Computed values

| Formula | Symmetry | Theory | Lightness in the CIE L*a*b* color space | a* | CIE 1976 b* coordinate | C*_ab |
|---|---|---|---|---|---|---|
| Ni3Pt4Sb | I4/mmm | DFT (r2SCAN) | 82 | 1 | 2 | 2 |